Computed values

O5SSbScZn2 [P1, triclinic]; GGA-PBEsol; speed of sound (longitudinal, polycrystalline): 6.516 km s⁻¹; polycrystalline transverse sound velocity: 3.383 km s⁻¹; Debye temperature (elastic): 487.2 K
TaW2N3 [R32]; HSE (remark: doubtful: it includes the strain energy of another functional's geometry); formation energy: -0.47 eV per atom
CdSe [R3m]; PET-MAD-S 1.6 (machine-learned potential); softest optical mode frequency at q = 0 (negative if unstable): 21.57 cm^-1
MoS3 [Pbcn]; HISS (remark: doubtful: it relaxed to a cell whose proportions differ from the given one's by over 8%); atomic volume: 25.4 Å3/atom
Ir4Sb3AsTe4 [Cm]; HSE; formation energy: -0.59 eV per atom
Cl6MnNaSc [P312, trigonal]; r²SCAN+rVV10; max. atomic spin moment ms: 4.553 μ_B
GeIrTi [F-43m, cubic]; GGA-PBEsol (remark: without LO-TO splitting); highest optical phonon frequency at Γ: 236 cm^-1
magnesium boron nitride (Mg3BN3) [P4/mmm, tetragonal], under an applied pressure of 15 GPa; GGA-PBEsol; softest optical mode frequency at q = 0 (negative if unstable): 140.3 cm^-1
ordered Cd0.2Hg0.6Zn0.2Te [R3m, rhombohedral]; Stillinger-Weber (force field); B0: 45 GPa
ordered Hg0.25Zn0.75Se [R3m, rhombohedral]; HSE; theoretical direct gap Eg,dir: 1.162 eV
ordered In0.5Al0.5P0.5As0.5 [R3m, rhombohedral]; GGA-PBEsol; softest optical mode frequency at q = 0 (negative if unstable): 45.88 cm^-1
ordered Sn0.2Si0.4Ge0.4 [Cm, monoclinic]; HSE; atomic volume: 23.8 Å3/atom
BiGaO2S [P4mm]; r²SCAN; formation energy: -1.37 eV per atom
AuCMn2 [C2/m, monoclinic]; HSE12; DOS within ~0.4 eV of EF: 0.214 states/eV per atom; electron spin polarization in an energy window around EF: 26.72 %; max. atomic spin moment ms: 3.687 μ_B
ordered In0.75Ga0.25Se0.75S0.25 [R3m, rhombohedral], under an applied pressure of 3 GPa; B3PW91; theoretical Eg: 1.53 eV
Ag2S3SeSiSr [P1, triclinic]; HSE; atomic volume: 23.0 Å3/atom